First-principles data

We ran r²SCAN on V7Fe6B8 (P6/m) and found that its B–B nearest-neighbor distance is 1.76 Å, its nearest-neighbour Fe–B distance is 2.09 Å and its nearest-neighbour V–B distance is 2.22 Å.
We ran r²SCAN+rVV10 on the mercury niobium telluride HgNb2Te4 (P3m1, no. 156) and found that its nearest-neighbour Nb–Te distance is 2.80 Å and its nearest-neighbour Hg–Te distance is 3.57 Å.
When I1 K1 Mg1 Ni1 O6 (P312, no. 149) is calculated with r²SCAN, the nearest-neighbour I–O distance is 1.90 Å, the nearest-neighbour Mg–O distance is 2.08 Å, the nearest-neighbour Ni–O distance is 2.08 Å and the nearest-neighbour K–O distance is 2.85 Å.
We ran r²SCAN on Ge2 Sb1 Sc6 Te3 (C2/m, no. 12) and found that its nearest-neighbour Sc–Ge distance is 2.70 Å, its nearest-neighbour Sc–Sb distance is 2.87 Å and its nearest-neighbour Sc–Te distance is 2.93 Å.